Q: What does LAK on r²SCAN geometries give for a Ga atom (bonded to 4 O; 3.57 Å from the defect) at an O vacancy (charge +2; the missing O was bonded to 1 In, 1 Ga and 1 Zn; nearest metals In at 2.2 Å, Zn at 2.7 Å, Ga at 2.8 Å, Zn at 3.0 Å and Zn at 3.2 Å) in a-InGaZnO4 (low density, 5.24 g/cc) (remark: such values missed their lab check; a learned potential made the glass)?
A: The quadrupole coupling C_Q of ⁷¹Ga is -17.1 MHz.